A surface Ru atom (bonded to H and 9 Ru; 1.2 Å below the adsorbate-free surface's top heavy atom; one of 2 alike) beside intact adsorbed SiMe3(NEt2) on Ru(0001) with a quarter monolayer of atomic oxygen adsorbed at hcp hollows in a (2×2) arrangement (surface concentration Γ = 0.99 nm⁻²) was studied in RPBE ΔSCF on r²SCAN+rVV10 geometries (remark: its lab check passed, but had no case like this), where its Fermi-referenced Ru 3d5/2 XPS binding energy calibrated to a single measured peak equals 279.57 eV and its Ru 3d5/2 chemical shift referenced to the substrate's own Ru 3d5/2 line equals -0.43 eV.